- aqueous Si-Si bond cleavage of SiF2-Si by water with H3PO4 assisting, ten-atom silicon cage capped with H, edge site, as on the (100) face (cluster model), 3 added explicit waters, c(etchant) = 1 mol/L, along the associative path: ωB97M-V/SMD//B3LYP-D4 (remark: this method missed its lab check; the change with temperature is unreliable) largest free energy barrier at 80 °C measured from the reactants or any preceding minimum 90.7 kJ/mol, log10 of the Eyring rate constant per bond (s⁻¹) at 80 °C and 1 M etchant -0.5, largest free energy barrier at 160 °C measured from the reactants or any preceding minimum 108.3 kJ/mol, log10 of the Eyring rate constant per bond (s⁻¹) at 160 °C and 1 M etchant -0.1
- monoclinic ZrO2, Ti substituting for Zr paired with Mg substituting for Zr (Ti_Zr–Mg_Zr), minimum-energy configuration at every charge state: HSE06 (remark: not checked against measurements) relaxation volume in charge state 0 -5.6 Å^3, slope of the defect formation energy versus biaxial strain in the (001) plane (tensile positive) for charge state 0 118 meV/%, strain coefficient of the formation energy for uniaxial stress along [100], tension positive, charge state q = 0 -4 meV/%
- amorphous gallium-zinc oxide (5:1 Ga:Zn), O atom (bonded to 2 Ga and 1 Zn; 4.00 Å from the defect) at interstitial H (charge -1; as H on metal; nearest metals Ga at 1.7 Å, Ga at 1.9 Å, Ga at 2.7 Å, Ga at 3.3 Å and Ga at 3.4 Å): HSE06 on r2SCAN geometries (remark: such values missed their lab check; a learned potential made the glass; usually not the lowest form at this charge) oxygen-17 quadrupolar coupling C_Q 6.31 MHz
- rutile SnO2 (P42/mnm), Co on Sn's site, charge 0, spin 1/2, about D2h symmetry, nucleus: O with 1 Co at 1.92 Å and 2 Sn at 2.11 Å, 1.92 Å from the atom with the most spin, mean of 2 alike: PBEsol on HSE06 geometries Fermi contact hyperfine coupling a_iso of ¹⁷O -3.36 MHz, ¹⁷O dipolar hyperfine coupling T (A∥ = a_iso + 2T) -13.5 MHz, ¹⁷O quadrupole coupling constant 6.61 MHz, ∫(ρ↑ − ρ↓) dV over the atom's Voronoi cell 0.073 electrons
- HfSiO4 (I41/amd), La substituting for Hf (La_Hf), total magnetization (μB): 1 for q = 0, 0 for q = -1: DD-r2SCAN (remark: the carrier changes its orbital on the way; from an extrapolated curve; such barriers missed their lab check, and real ones can be far lower) classical thermal barrier for hole capture from the 1D configuration-coordinate model, starting charge state -1 0.01 eV
- the reaction CHCHCCH(O)CH2CH2CC* → CHCHCCH(O)CH2CHCC* + H* on Rh(100): harmonic transition-state theory on RPBE//rev-vdW-DF2 base-10 logarithm of the forward reaction rate constant in s⁻¹ at 200 °C 1.4, base-10 logarithm of the forward reaction rate constant in s⁻¹ at 300 °C 3.5, base-10 logarithm of the forward reaction rate constant in s⁻¹ at 400 °C 5.0, base-10 logarithm of the per-site reverse rate constant in s⁻¹ at 300 °C and unit coverages 8.1
- α-cristobalite SiO2(101) with 4.9 single silanols per nm², band of the O-H stretch of hydrogen-bonded OH2 bonded to Mg (one mode per cell) at the reacting site before the step Mg-O-H* + Hf(NMe2)4 → Mg-O-Hf(NMe2)3* + HNMe2 (earlier: MgCp2 binds at O-H and loses Cp as CpH, then H2O replaces the grafted group's Cp with OH, releasing CpH), 1.6 nm² cell: rev-vdW-DF2 (remark: such values missed their lab check in r2SCAN+rVV10; other bonds also changed, which the equation doesn't show) vibrational frequency in the harmonic approximation 3121 cm-1
- Pt(111) slab with a p(2×2) array of O adatoms in threefold fcc positions (¼ monolayer), O atom (in C8H10O2Ru; bonded to C; the higher in binding energy of 2 such) of the adsorbed product of the step Ru(dmbd)(CO)3 → Ru(dmbd)(CO)2* + CO* (dmbd = 2,3-dimethylbutadiene), surface coverage 0.94 nm⁻²: r2SCAN on r2SCAN+rVV10 geometries (remark: the program warned about the relaxation's electronic state; the product may have lower forms) Bader atomic charge q(O) in the electronic ground state -1.14 e, Bader charge on core-ionised O, counting the hole's positive charge -0.73 e, Bader electrons gained by the adsorbate upon core-hole creation (overestimates the charge transfer) 0.84
- substitutional Ta on the Sc site at the Σ5 (310)[001] symmetric tilt grain boundary in L1₂-ordered Al3Sc, Sc substitutional site, 2.2 Å off the boundary plane, 1 solute/1.06 nm²: r²SCAN (remark: not checked against measurements) segregation energy E_seg (zero: solute substituting in bulk Al3Sc, negative: bound) -0.02 eV
- amorphous InGaZnO4, Zn atom (neighbours O at 1.91, 1.97, 1.98 and 2.02 Å; nearest metal Zn at 2.98 Å; 3.57 Å from the defect) at an O vacancy holding one H (charge 0; as H on metal; the missing O was bonded to 2 Ga and 2 Zn; nearest metals Zn at 1.7 Å, Zn at 2.0 Å, Ga at 2.2 Å, Ga at 2.4 Å and Zn at 3.4 Å): LAK on r2SCAN geometries (remark: not checked against measurements; a learned potential made the glass; the isotropic part lacks core polarization; this form is never the stable one in HSE06) contact hyperfine coupling to the Zn-67 nucleus 12.5 MHz, ⁶⁷Zn hyperfine principal value (smallest in magnitude) 11.1 MHz, ⁶⁷Zn hyperfine coupling Ayy (intermediate-magnitude principal value) 11.7 MHz, ⁶⁷Zn hyperfine coupling Azz (largest-magnitude principal value) 14.6 MHz
- HfO2/SiO2 on strained Si0.75Ge0.25(001) with the in-plane lattice constant of Si, O atom (bonded to 1 H at 0.98 Å, 1 Si at 1.70 Å and 1 Hf at 2.19 Å; bonded to the added H; 2.3 Å into the amorphous SiO2 from the SiO2/HfO2 interface nearest the channel's lower face) at interstitial H (charge +1; 2.8 Å into the amorphous SiO2 from the SiO2/HfO2 interface nearest the channel's lower face) in a stack: HSE06 ΔSCF (remark: atoms' shifts narrowly missed their lab check; one small model of the interface; the alloy is an ordered stand-in) O 1s core-level shift relative to the mean binding energy inside the defect-free amorphous SiO2 on the channel's upper face 1.66 eV
- amorphous gallium-zinc oxide (1:5 Ga:Zn), O atom (bonded to 4 Zn at 1.91 to 1.98 Å), quenched structure 6, no defects: r2SCAN with semicore states (remark: such values missed their lab check; a learned potential made the glass) oxygen-17 quadrupolar coupling C_Q 1.01 MHz
- amorphous indium-gallium oxide (1:2 In:Ga), In atom (with a share of the trapped electrons; neighbours O at 2.09, 2.13, 2.15, 2.59 and 2.64 Å; nearest metal Ga at 2.57 Å; 3.07 Å from the defect) at an O vacancy holding one H (charge -1; as H on metal; the missing O was bonded to 1 In and 3 Ga; nearest metals Ga at 1.4 Å, Ga at 2.0 Å, Ga at 2.3 Å, In at 3.1 Å and Ga at 3.3 Å): r2SCAN ΔSCF (remark: not checked against measurements; a learned potential made the glass; metals trap two of the electrons, and in HSE06 such forms are almost never as stable as charge +1; without the cell's charged background, about 0.2 eV higher per unit of positive charge) In 3d core-level binding energy shift relative to the In average in the defect-free film -0.39 eV
- NiSi2, (375) facet, CaF₂ structure, non-reconstructed, cut off-axis from (111), complete Si–Ni–Si sandwich atop each terrace, step-edge termination of minimum PBEsol energy midway between the Si-rich and Ni-rich limits, fewest neighbors on Si (5), 1 more Si per edge repeat than bulk and terraces account for: RPBE on rescaled PBEsol geometries (remark: not checked against measurements) work function 4.6 eV
- α-AlF3(01-12) at its sixfold site, reaction Al(PMe3)2* + 3 F* → Al vacancy + AlF3(PMe3)2(g) at a top Al atom (originally bonded to 6 F), 1.92 nm² cell: HSE06-D3(BJ)//r2SCAN+rVV10 (remark: not checked against measurements; a state may be metastable) energy cost of releasing the etch product from the surface into the gas phase 4.18 eV
- bare Cu(111), N atom (bonded to 2 C and Zr, and to Cu of the surface; one of 3 alike) of intact adsorbed ZrCp(NMe2)3, coverage 0.67 per nm²: RPBE ΔSCF on r2SCAN+rVV10 geometries (remark: not checked against measurements) core-level N 1s binding-energy shift (relative to N bonded to 2 C and Zr in gaseous ZrCp(NMe2)3, a mean over 3 such atoms, after adding the adsorbate-free surface's work function) 0.34 eV